Computed values

ThTlAuSeS$_{2}$ [Cmcm, no. 63] was studied in TM (remark: doubtful: it includes the strain energy of another functional's geometry), where its mixing enthalpy with respect to Cmcm ThTlAuSe$_{3}$ and Cmcm ThTlAuS$_{3}$ equals 4.161 meV per atom.